Relaxed structures from a DFT study of S on O's site next to interstitial Cu in HfO2 (P21/c); on the O site with 3 Hf at a mean 2.08 Å

They can include metastable forms, forms that only their symmetry keeps from distorting, and reference structures, such as a clean host or a free molecule. Many lattices were held, and may come from another functional. Learned potentials proposed many of the starting structures, and made any amorphous part.

A supercell with the defect (1 Cu, 48 Hf, 95 O and 1 S atoms, net moment 1 μB), relaxed in HSE06:
145
Lattice="-4.2489 10.3633 -5.2169 4.2489 10.3633 5.2169 11.0918 -5.1816 -5.2374" pbc="T T T"
Hf 7.449 5.195 -8.783
O 6.036 6.479 -7.899
O 6.658 9.023 -7.752
O 6.52 3.756 -7.652
O 8.452 0.85 -7.03
O 3.312 5.999 -7.01
O 8.459 11.21 -7.025
O 8.299 5.818 -6.824
Hf 5.101 10.122 -6.769
Hf 5.01 4.959 -6.684
Hf 7.288 2.335 -6.271
Hf 7.311 7.529 -6.329
Hf 2.189 7.566 -6.322
O 9.034 -1.733 -6.053
O -1.174 8.568 -6.087
O 3.946 8.601 -6.061
O 9.052 8.6 -6.109
O 3.884 3.429 -6.004
O 9.029 3.383 -5.995
O 10.824 -3.964 -5.359
O 10.854 1.287 -5.352
O 10.834 6.434 -5.354
O 0.722 11.734 -5.354
O 5.728 1.24 -5.336
O 0.631 6.445 -5.336
O 5.723 6.426 -5.31
O 5.723 11.604 -5.346
O 10.832 11.603 -5.345
O 1.228 9.083 -5.159
O 6.196 3.913 -5.086
O 6.229 9.095 -5.132
O 8.032 1.718 -4.391
O 2.943 6.9 -4.424
O 8.018 6.962 -4.397
Cu -1.158 10.766 -4.424
O 2.946 12.117 -4.412
O 7.996 12.076 -4.434
Hf 9.78 -2.38 -4.168
Hf -0.457 8.026 -4.188
Hf 4.651 7.983 -4.156
Hf 9.762 7.993 -4.166
Hf 9.69 13.101 -4.152
Hf 4.642 2.8 -4.12
Hf 9.763 2.795 -4.13
Hf 4.662 13.175 -4.141
Hf -0.216 13.353 -4.126
S -2.449 12.462 -3.889
Hf 6.874 0.192 -3.7
Hf 12.017 0.244 -3.731
Hf 1.755 5.421 -3.704
Hf 6.875 5.404 -3.707
Hf 11.979 5.405 -3.712
Hf 1.761 10.581 -3.711
Hf 6.846 10.557 -3.705
Hf 11.986 10.574 -3.721
Hf 6.874 15.763 -3.711
O 8.598 9.517 -3.458
O 8.605 -0.876 -3.444
O 3.475 4.326 -3.415
O 8.601 4.337 -3.441
O 3.482 9.498 -3.43
O 3.513 14.715 -3.44
O 8.594 14.68 -3.435
O -1.855 9.312 -3.272
O 5.328 1.335 -2.734
O 10.432 1.327 -2.742
O 0.194 6.543 -2.733
O 5.307 6.526 -2.723
O 10.415 6.523 -2.749
O 5.3 11.694 -2.729
O 10.411 11.665 -2.745
O 0.219 11.756 -2.728
O 5.303 16.89 -2.742
O 5.808 -1.339 -2.535
O 10.897 3.846 -2.519
O 0.678 3.869 -2.512
O 5.785 3.854 -2.512
O 5.784 9.032 -2.511
O 10.894 9.017 -2.528
O 0.614 9.067 -2.511
O 5.79 14.198 -2.504
O 0.753 14.261 -2.494
O 7.63 0.843 -1.815
O 2.496 0.903 -1.772
O 7.605 6.046 -1.804
O 12.706 6.039 -1.823
O 2.49 6.063 -1.801
O 2.496 11.226 -1.813
O 7.606 11.228 -1.822
O 2.517 16.412 -1.805
Hf 9.33 10.147 -1.559
Hf 4.243 -0.199 -1.521
Hf -0.902 4.995 -1.535
Hf 4.226 5 -1.547
Hf 9.342 4.989 -1.546
Hf -0.961 10.11 -1.452
Hf 4.211 10.154 -1.538
Hf 4.238 15.334 -1.535
Hf -0.893 15.357 -1.535
Hf 1.312 2.437 -1.139
Hf 6.51 2.389 -1.137
Hf 11.522 2.372 -1.11
Hf 1.313 7.583 -1.099
Hf 6.44 7.573 -1.098
Hf 11.556 7.566 -1.102
Hf 1.336 12.737 -1.078
Hf 6.423 12.722 -1.084
Hf 1.327 17.914 -1.078
O 8.217 3.448 -0.838
O 13.252 3.431 -0.837
O 3.097 3.458 -0.8
O 8.163 8.649 -0.826
O 3.038 8.654 -0.819
O 3.059 13.817 -0.821
O 9.989 6.446 -0.131
O 4.866 6.486 -0.114
O 4.862 11.621 -0.114
O 10.483 3.931 0.096
O 0.207 4.002 0.06
O 5.472 4.039 0.063
O 0.216 9.124 0.112
O 5.35 9.126 0.109
O 10.476 9.109 0.079
O 0.243 14.286 0.098
O 5.351 14.297 0.107
O 0.179 19.41 0.143
O 12.291 6.915 0.794
O 2.031 6.985 0.812
O 7.193 6.956 0.79
O 2.057 12.096 0.799
O 7.162 12.086 0.817
O 2.072 17.245 0.782
Hf 3.786 8.009 1.076
Hf 8.917 8.015 1.071
Hf 3.786 13.178 1.069
Hf 6.064 5.477 1.528
Hf 6.002 10.579 1.54
O 2.793 4.556 1.719
O 2.618 9.525 1.793
O 7.728 9.513 1.806
O 2.617 14.681 1.8
O 4.478 6.573 2.514
O 4.436 11.724 2.496
O 4.917 9.063 2.742
Hf 3.331 10.139 3.696
